Q: What does GGA-PBEsol give for a Zn-on-Sn substitution in UNi4Sn in F-43m (1 in 4)?
A: The unit cell dimension a is 6.900 Å, the ⟨d⟩ from the doped site to its 16 NNs is 2.851 Å and the per-atom volume change ΔV/V0 is -1.962 %.

Q: What does r²SCAN give for Si substituting for B (site 4 of 4) in AlB2P3 in P3m1 (8.33% Si)?
A: The unit cell dimension a is 3.416 Å, the lattice constant c is 17.48 Å, the ⟨d⟩ from the doped site to its 4 NNs is 2.267 Å and the per-atom volume change ΔV/V0 is 2.446 %.

Task: estimate the r²SCAN result for Zn substituting for Ga (site 2 of 2) in In2Ga2S3Se3 in R3 (12.5% Zn).
Answer: unit cell dimension a 6.528 Å, lattice constant c 17.79 Å, ⟨d⟩ from the doped site to its 6 NNs 2.599 Å and per-atom volume change ΔV/V0 -0.188 %

Q: What does r²SCAN give for a Mn-on-In substitution in delafossite CuInO2 (1 in 7)?
A: The unit cell dimension a is 3.277 Å, the lattice constant c is 17.34 Å, the ⟨d⟩ from the doped site to its 6 NNs is 2.077 Å and the per-atom volume change ΔV/V0 is -2.326 %.

Experimentally, CuGaTe2 (I-42d) has a = 6.023, c = 11.94 Å and a density of 5.99 g/cm³ (chalcopyrite).
Q: What does r²SCAN give for chalcopyrite CuGaTe2?
A: The unit cell dimension a is 6.032 Å, the lattice constant c is 12.02 Å, the calculated density is 5.901 g cm⁻³, the avg. NN distance rNN is 2.590 Å and the mean Te–neighbor distance (4 nearest neighbors) is 2.609 Å.

Q: What does r²SCAN give for LaIrO4 in P21/c?
A: The unit cell dimension a is 7.625 Å, the lattice constant b is 5.578 Å, the lattice constant c is 7.589 Å and the interaxial angle β in the conventional cell is 101.5 °.

Task: estimate the r²SCAN result for a nanosheet of ZrTi2Sn2S10.
Answer: unit cell dimension a 3.583 Å, lattice constant b 31.33 Å and vertical height h between the lowest and highest atoms 3.049 Å

Q: What does r²SCAN give for ordered Sn0.2Si0.8 in Cm?
A: The unit cell dimension a is 6.924 Å, the lattice constant b is 20.09 Å and the lattice constant c is 3.998 Å.

Q: What does r²SCAN give for a S-on-As substitution (site 2 of 2) in In4Ga4As3Sb5 in P1 (1 in 6)?
A: The unit cell dimension a is 6.202 Å, the lattice constant b is 8.767 Å, the lattice constant c is 9.741 Å, the ⟨d⟩ from the doped site to its 4 NNs is 2.605 Å and the per-atom volume change ΔV/V0 is 0.288 %.

Q: What does r²SCAN give for ZrTaIr2Si2 in P21/m?
A: The unit cell dimension a is 6.482 Å, the lattice constant b is 3.872 Å and the lattice constant c is 7.323 Å.

Task: estimate the GGA-PBEsol result for TiVN in P3m1.
Answer: unit cell dimension a 2.897 Å, lattice constant c 4.574 Å, calculated density 5.634 g cm⁻³, avg. NN distance rNN 2.019 Å and minimum atomic pair distance r_min 2.003 Å

Q: What does r²SCAN give for ScAlNb2O8 in Cm?
A: The unit cell dimension a is 12.50 Å, the lattice constant b is 3.841 Å and the lattice constant c is 6.676 Å.

Task: estimate the r²SCAN result for PdCu2Al3 in P4/mmm.
Answer: unit cell dimension a 3.021 Å, lattice constant c 8.780 Å, calculated density 6.518 g cm⁻³, avg. NN distance rNN 2.578 Å and mean Pd–neighbor distance (14 nearest neighbors) 2.788 Å

Q: What does r²SCAN give for a Cs-on-K substitution in K2B2ZrO6 in R-3m (1 in 8)?
A: The unit cell dimension a is 5.310 Å, the lattice constant c is 17.88 Å, the ⟨d⟩ from the doped site to its 9 NNs is 2.989 Å and the per-atom volume change ΔV/V0 is 2.990 %.

Task: estimate the r²SCAN result for TiPtPd2 in P4/mmm.
Answer: unit cell dimension a 3.873 Å, lattice constant c 3.959 Å, calculated density 12.75 g cm⁻³, avg. NN distance rNN 2.738 Å and mean Ti–neighbor distance (12 nearest neighbors) 2.759 Å

Task: estimate the r²SCAN result for Co2PtAl3 in P2/m.
Answer: unit cell dimension a 3.984 Å, lattice constant b 3.139 Å, lattice constant c 6.262 Å, calculated density 8.809 g cm⁻³, avg. NN distance rNN 2.479 Å and mean Pt–neighbor distance (14 nearest neighbors) 2.718 Å

Task: estimate the r²SCAN result for Y6AsSb5 in C2/m.
Answer: unit cell dimension a 7.533 Å, lattice constant b 13.03 Å and lattice constant c 7.529 Å

Task: estimate the r²SCAN result for Ba3Pt4Sn4 in I-42m.
Answer: unit cell dimension a 8.462 Å and lattice constant c 8.438 Å

Task: estimate the r²SCAN result for a Li-on-Pd substitution (next to 4 La and 8 Pd) in LaPd6Bi in P4/mmm (1 in 24).
Answer: unit cell dimension a 4.189 Å, lattice constant c 8.157 Å, ⟨d⟩ from the doped site to its 12 NNs 2.955 Å and per-atom volume change ΔV/V0 0.057 %

Task: estimate the HSE06 result for In2SnO5 in Cmcm.
Answer: unit cell dimension a 4.002 Å, lattice constant b 10.71 Å, lattice constant c 10.49 Å, calculated density 6.324 g cm⁻³, avg. NN distance rNN 2.061 Å and minimum atomic pair distance r_min 1.991 Å

Task: estimate the HSE06 result for K3NbSe2Te2 in Fmm2.
Answer: unit cell dimension a 10.88 Å, lattice constant b 12.67 Å and lattice constant c 8.614 Å

Task: estimate the r²SCAN result for an Ir-on-Pt substitution in Ru2PtGa4 in I4/mmm (1 in 4).
Answer: unit cell dimension a 5.920 Å, lattice constant c 6.046 Å, ⟨d⟩ from the doped site to its 8 NNs 2.549 Å and per-atom volume change ΔV/V0 -0.465 %

Task: estimate the r²SCAN result for La6ZnBi2 in P-62m.
Answer: unit cell dimension a 8.726 Å, lattice constant c 4.531 Å, calculated density 7.317 g cm⁻³, avg. NN distance rNN 3.262 Å and minimum atomic pair distance r_min 3.053 Å

Task: estimate the r²SCAN result for a Ge-on-Al substitution in PtZn2Al in P63/mmc (1 in 8).
Answer: unit cell dimension a 4.224 Å, lattice constant c 8.016 Å, ⟨d⟩ from the doped site to its 3 NNs 2.437 Å and per-atom volume change ΔV/V0 0.219 %